Computed values

According to r2SCAN+rVV10, (NH4)4(HTeOF3)(HTeSO5F3)(SO4) [P1] has a F 2p PDOS per atom integrated over occupied states of 5.6 and a centroid of the occupied F 2p PDOS (E_VBM = 0) of -3.34 eV. At the r²SCAN level, V3Ru2Rh [P4/mmm] shows a Ru magnetic moment of -0.25 μB and a Rh magnetic moment of 0.37 μB. At the r²SCAN level, LaNi2GaSb [P4/nmm] shows a spectral width of the hyperbolic regime of 0.00 eV and an avg. Im ε_inter for λ from 800 to 2500 nm of 30. According to r²SCAN, SrAu2Sn [Pnma] has an average volume per atom of 25.0 Å3/atom.